Computed values

With PBEsol, we obtain for the (100) facet of HfZr2Ga2 (P4/mbm) (10.8 Å thick film) a γ_surf of 2.26 J m⁻².
With HISS, we obtain for the (11-20) facet of SrLaPt2P2 (P-3m1) (8.3 Å thick film) (remark: doubtful: it includes the strain energy of another functional's geometry) a γ_surf of 1.25 J m⁻².
Calculations on the (11-20) facet of BaAuGe (P-6m2) (11.1 Å thick film) with r²SCAN+SOC (remark: doubtful: it includes the strain energy of another functional's geometry) yield a γ_surf of 0.75 J m⁻².
With LDA, we obtain for the (11-20) facet of SrAl2H2 (P-3m1) (13.5 Å thick film) (remark: doubtful: it includes the strain energy of another functional's geometry) a γ_surf of 1.22 J m⁻².
With BEEF-vdW, we obtain for the (110) surface of Zr2CrZn (P4/mmm) (4.6 Å film) (remark: doubtful: it includes the strain energy of another functional's geometry) a γ_surf of 1.73 J m⁻².
With r²SCAN+rVV10, we obtain for the (001) surface of Hf6MnZn5 (Immm) (20.5 Å film) a γ_surf of 2.15 J m⁻².
With r2SCAN, we obtain for the (001) facet of Au5Zn2Al2 (C2/m) (20.7 Å thick film) (remark: doubtful: the cells may differ in a second way, such as a distortion that only some of them made, so their differences needn't come from the stated change) a γ_surf of 0.72 J m⁻².
Calculations on the (11-20) facet of AgCu3Ni2Sn2 (R-3m) (10.7 Å thick film) with PBEsol yield a γ_surf of 1.17 J m⁻².
With HISS, we obtain for the (100) facet of B2NP (Pmn21) (12.9 Å thick film) (remark: doubtful: it includes the strain energy of another functional's geometry) a γ_surf of -0.05 J m⁻².
Calculations on the (010) surface of Pd6ZnIn5 (C2/m) (13.7 Å film) with r²SCAN+SOC (remark: doubtful: it includes the strain energy of another functional's geometry) yield a γ_surf of 0.87 J m⁻².
Calculations on the (110) facet of Mg2Pd3Zn (P4/mmm) (4.2 Å thick film) with r2SCAN yield a γ_surf of 1.30 J m⁻².
With LDA (VWN), we obtain for the (0001) surface of PdCu3Ga3 (P63/m) (10.4 Å film) (remark: doubtful: it includes the strain energy of another functional's geometry) a γ_surf of 1.35 J m⁻².
With PBEsol, we obtain for the (110) facet of Fe2Al (I41/amd) (5.0 Å thick film) a γ_surf of 2.45 J m⁻².
With r2SCAN, we obtain for the (11-20) facet of Co2PtNiCu4 (P3m1) (5.1 Å thick film) a γ_surf of 1.95 J m⁻².
With rev-vdW-DF2, we obtain for the (110) facet of YScInAl (F-43m) (7.5 Å thick film) (remark: doubtful: it includes the strain energy of another functional's geometry) a γ_surf of 1.20 J m⁻².
With rigid-ion Morse (force field), we obtain for the (11-20) facet of Ti2SnO6 (P-31m) (10.0 Å thick film) a γ_surf of 1.67 J m⁻².
Calculations on the (100) facet of Hf4Rh3Zn (I4/mmm) (9.2 Å thick film) with HSE06 (remark: doubtful: it includes the strain energy of another functional's geometry) yield a γ_surf of 1.56 J m⁻².
With BEEF-vdW, we obtain for the (110) surface of MnCo2Al (Fm-3m) (6.0 Å film) (remark: doubtful: it includes the strain energy of another functional's geometry) a γ_surf of 2.45 J m⁻².
Calculations on the (010) surface of Ti6O (Cmmm) (8.1 Å film) with PBEsol yield a γ_surf of 2.74 J m⁻².
With MEAM (force field), we obtain for the (010) facet of VPd11 (Cmmm) (17.4 Å thick film) a γ_surf of 1.76 J m⁻².
Calculations on the (100) surface of Sr3GeO (Pnma) (3.5 Å film) with HSE06 yield a γ_surf of 0.67 J m⁻².
With PET-OMAD-S (machine-learned potential), we obtain for the (10-10) surface of Hf6ZrTi2 (P6/mmm) (16.8 Å film) a γ_surf of 2.02 J m⁻².
Calculations on the (10-10) surface of La6In2Al (P-62m) (7.3 Å film) with PET-MAD-S 1.6 (machine-learned potential) yield a γ_surf of 0.91 J m⁻².
With r²SCAN+SOC, we obtain for the (101) facet of Zr4ZnGa (P4/mcc) (4.1 Å thick film) (remark: doubtful: it includes the strain energy of another functional's geometry) a γ_surf of 1.73 J m⁻².
Calculations on the (001) surface of TaNb4Se2S2 (C2/m) (13.9 Å film) with HSE06 (remark: doubtful: it includes the strain energy of another functional's geometry) yield a γ_surf of 0.78 J m⁻².
With LDA, we obtain for the (001) surface of SrCu2In5 (C2/m) (12.1 Å film) a γ_surf of 0.91 J m⁻².
Calculations on the (110) surface of SrCaPdGa (Amm2) (10.7 Å film) with HSE06 (remark: doubtful: it includes the strain energy of another functional's geometry) yield a γ_surf of 0.66 J m⁻².
With optB88-vdW, we obtain for the (100) surface of Ba2Mg6In (C2/m) (5.3 Å film) (remark: doubtful: it includes the strain energy of another functional's geometry) a γ_surf of 0.53 J m⁻².
With PET-OMat-S (machine-learned potential), we obtain for the (101) facet of Mg4Pd5Au (P4/mmm) (12.6 Å thick film) a γ_surf of 1.28 J m⁻².
Calculations on the (100) facet of CaMg2Zn9 (C2/m) (12.7 Å thick film) with PBEsol yield a γ_surf of 1.05 J m⁻².
With HSE06, we obtain for the (100) surface of Mo2Rh2Pt5 (C2/m) (4.1 Å film) (remark: doubtful: it includes the strain energy of another functional's geometry) a γ_surf of 2.36 J m⁻².
Calculations on the (001) facet of Au8ZnAl2 (P-1) (13.2 Å thick film) with PET-OMAD-S (machine-learned potential) yield a γ_surf of 0.95 J m⁻².